Computed values

GaAl2N2P (P3m1), -0.75% uniaxial strain along [11-20]
functional: PBEsol
λ: 0.286
electron mean free path at 300 K: 15.05 nm

trigonal AlTaTi₂C₂ (P3m1)
functional: PBEsol
lowest ω_opt(Γ) (< 0 if imaginary): 60.24 cm⁻¹
phonon-limited basal-plane resistivity at 300 K: 26.10 μΩ·cm
c-axis ρ_e-ph at 300 K: 75.83 μΩ·cm
λ: 0.215
electron mean free path at 300 K: 10.50 nm